crystal, case, functional, remark, desorption energy of the etch product [eV]
β-ZrF4 (-111) surface, "reaction Zr(OCH3)4* → Zr vacancy + Zr(OCH3)4(g) at a top Zr atom (originally bonded to 6 F), A = 1.80 nm² per surface cell", ωB97M-V//r2SCAN+rVV10, not checked against measurements; a state may be metastable, 3.42